Computed values

crystal; space group; theory; result
InB₄O₇; Pmn2₁, orthorhombic; DFT (r2SCAN); "electron effective mass along the b axis 5.1 m_e; conduction-band effective mass along a 6.5 m_e; c-axis electron effective mass 14 m_e"
Pd4Pt3Cu2; C2/m; DFT (r2SCAN); "imaginary part of the interband dielectric function at 0.5 eV 191; imaginary part of the interband dielectric function at 0.75 eV 110; imaginary part of the interband dielectric function at 1 eV 62; imaginary part of the interband dielectric function at 1.25 eV 41; imaginary part of the interband dielectric function at 1.5 eV 30; imaginary part of the interband dielectric function at 2 eV 19"
Sc₂Ir₃Al; P6₃/mmc, hexagonal; DFT (r2SCAN); "CIE L* 76; redness (a*) 3; b* -5; chroma C* 6"
Na₃Tl₄AgI₈; R-3m, rhombohedral; r2SCAN+rVV10; "Tl 6s orbital occupancy per atom 2.0; band center ε_6s − E_VBM of occupied Tl states -4.29 eV; Tl 6p orbital occupancy per atom 1.0; Ag 4d orbital occupancy per atom 9.9; band center ε_4d − E_VBM of occupied Ag states -2.73 eV; I 5p orbital occupancy per atom 5.4"